DFT results

PET-OMat-S+D3(BJ) (machine-learned potential) gives TiNiGe (space group Pnma) (+0.75% equibiaxial strain in (001)) an energy relative to the unstrained cell of 1.095 meV/atom and a mean in-plane stress, positive in tension of 1.768 GPa.
revTPSS predicts that ordered In0.75Al0.25P0.75Sb0.25 (space group Pmm2) (+2% equibiaxial strain in (100)) has an energy relative to the unstrained cell of 7.168 meV/atom and a mean in-plane stress, positive in tension of 2.293 GPa.
PBEsol predicts that GaAlN2 (space group Pmmn) (-2% biaxial strain in the (100) plane) has an energy relative to the unstrained cell of 14.24 meV/atom and a mean in-plane stress, positive in tension of -13.17 GPa.
PBEsol+D3 gives ordered K0.5Rb0.5TlO (space group Cm) (-1.6% equibiaxial strain in (010)) an energy relative to the unstrained cell of 1.988 meV/atom and a mean in-plane stress, positive in tension of -0.858 GPa.
r²SCAN gives In2SnS (space group I-42d) (+0.75% biaxial strain in the (001) plane) an energy relative to the unstrained cell of 0.570 meV/atom and a mean in-plane stress, positive in tension of 0.391 GPa.
SevenNet-0 (machine-learned potential) predicts that LaPtAs (space group I41md) (+3% biaxial strain in the (110) plane) has an energy relative to the unstrained cell of 14.23 meV/atom and a mean in-plane stress, positive in tension of 3.262 GPa.
PET-MAD-S 1.6 (machine-learned potential) predicts that ZnAlPS (space group R3m) (+2% equibiaxial strain in (10-10)) has an energy relative to the unstrained cell of 7.719 meV/atom and a mean in-plane stress, positive in tension of 2.960 GPa.
LDA gives InAsS (space group P2_1/m) (under uniaxial strain of +2.4% in the [100] direction) an energy relative to the unstrained cell of 2.488 meV/atom and a uniaxial stress, positive in tension of 1.544 GPa.
LDA predicts that Mg3BN3 (space group P4/mmm) (-3% equibiaxial strain in (001)) has an energy relative to the unstrained cell of 19.62 meV/atom and a mean in-plane stress, positive in tension of -10.63 GPa.
PET-OMat-S (machine-learned potential) gives FeSeS (space group Pmn21) (+2.25% shear strain between [010] and [001]) an energy relative to the unstrained cell of 2.906 meV/atom and a shear stress of 2.716 GPa.
EAM (force field) gives Co2Ni3Ag (space group P4/mmm) (-0.75% equibiaxial strain in (001)) an energy relative to the unstrained cell of 0.535 meV/atom and a mean in-plane stress, positive in tension of -0.929 GPa.
CHGNet 0.3.0 (machine-learned potential) gives KCuCl2 (space group I-42d) (-0.75% equibiaxial strain in (001)) an energy relative to the unstrained cell of 0.403 meV/atom and a mean in-plane stress, positive in tension of -0.348 GPa.